First-principles data

## RbCu3OSe (space group P3m1)
MACE-MPA-0 (machine-learned potential) results
K0: 22 GPa

## Rb5CuSbAs (space group R3m)
PBEsol results
K0: 16 GPa

## ordered Mg₀.₅Cd₀.₅O (space group I4̄2d)
PBEsol results
K0: 113 GPa

## Cl₄In₂KTl (space group P2/m)
SevenNet-0 (machine-learned potential) results
K0: 21 GPa

## Ba₂CdS₄Sr (space group P2/m)
MACE-MPA-0 (machine-learned potential) results
K0: 46 GPa

## TaSi2C3 (space group I-4m2)
PBEsol results
K0: 211 GPa

## Ag3PS4 (space group P-43m)
PET-OMAD-S (machine-learned potential) results
K0: 64 GPa

## MoTa₄Ti (space group C2/m)
PBEsol results
K0: 198 GPa

## CuZn₂Zr₃ (space group P4/mmm)
r2SCAN results
K0: 116 GPa

## Ga₂Pt₃Sr (space group P6/mmm)
rev-vdW-DF2 results
K0: 133 GPa

## Al₃As₂In₃P₄ (space group P3m1)
r2SCAN results
K0: 75 GPa

## Bi₂CsRbZn₂ (space group P3̄m1)
PET-OMat-S (machine-learned potential) results
K0: 18 GPa

## TaVC (space group Cm)
PET-OMat-S (machine-learned potential) results
K0: 250 GPa

## Hg₃MgSeTe₃ (space group R3m)
PBEsol results
K0: 39 GPa

## HgMgP₄Pb₂ (space group I4̄)
PBEsol results
K0: 55 GPa

## MoAg2Cu (space group I4/mmm)
r2SCAN results
K0: 159 GPa